Q: What does PET-MAD-S 1.6 (machine-learned potential) give for Ba2HfO4 (I4/mmm)?
A: The V/N is 16.7 Å3/atom.

Task: estimate the rVV10 result for BaSrTi2O6 (Fm-3m) (+4.5% biaxial strain in the (001) plane).
Answer: V/N 13.6 Å3/atom

Task: estimate the PET-OMat-S (machine-learned potential) result for PbSiGe2 (P-4m2) (+1.2% uniaxial strain along [100]).
Answer: V/N 27.3 Å3/atom

Q: What does rigid-ion Morse (force field) give for Mg2ZnO3 (C2/m)?
A: The V/N is 9.4 Å3/atom.

Task: estimate the DFT-r2SCAN result for TaNbWC3 (P3m1) (-1.5% uniaxial strain along [0001]).
Answer: V/N 10.9 Å3/atom

Task: estimate the GFN1-xTB (tight binding) result for PdNi3Si4 (Pm) (-1.5% biaxial strain in the (001) plane) (remark: doubtful: it relaxed to a cell whose proportions differ from the given one's by over 8%).
Answer: V/N 14.3 Å3/atom

Q: What does PET-OMAD-S (machine-learned potential) give for InVC2 (P6_3mc)?
A: The V/N is 13.6 Å3/atom.

Q: What does DFT-PBEsol give for ScAl2N3 (P3m1) (+1% biaxial strain in the (0001) plane)?
A: The V/N is 11.9 Å3/atom.